crystal; space group; system; functional; remark; result
In2GaTe3; P-3m1, #164; (0001) in-plane biaxial strain of +2%; r2SCAN meta-GGA; -; "average DOS within approximately ±0.2 eV of the Fermi level 0.390 states/eV per atom; direction-averaged Drude plasma frequency 4.902 eV; intraband plasma frequency ωp (E ∥ ab) 4.913 eV; c-axis Drude plasma frequency 4.880 eV; orientationally averaged ρλ figure of merit 17.57 10⁻¹⁶ Ω m²; ρλ figure of merit for basal-plane transport 17.17 10⁻¹⁶ Ω m²"
AgCu5Sn2; Amm2, #38; -; optB86b-vdW; doubtful; average DOS within approximately ±0.2 eV of the Fermi level 0.281 states/eV per atom
LaInSi; Pmmm, #47; -; OFR2; -; average DOS within approximately ±0.2 eV of the Fermi level 0.383 states/eV per atom
La2YSc; Pmmm, #47; -; DFT (PBEsol); doubtful: it relaxed to a cell whose proportions differ from the given one's by over 8%; "average DOS within approximately ±0.2 eV of the Fermi level 1.196 states/eV per atom; ⟨vF⟩ 3.086 10⁵ m/s; polycrystalline shear modulus in the Voigt-Reuss-Hill approximation 22.23 GPa; aggregate Young's modulus Y (VRH) 55.54 GPa; direction-averaged Drude plasma frequency 3.975 eV; orientationally averaged ρλ figure of merit 13.61 10⁻¹⁶ Ω m²"